Hf3Zr (P-6m2) by PET-OMat-S (machine-learned potential) → elastic modulus C44 45.88 GPa, ν_VRH 0.279, isotropic aggregate VP 3.869 km/s, S-wave velocity of the polycrystalline material 2.141 km/s, Debye temperature from elastic constants 251.0 K
N2S3O (Cc), at 2 GPa by r2SCAN+D3(BJ) → V/N 16 Å³/atom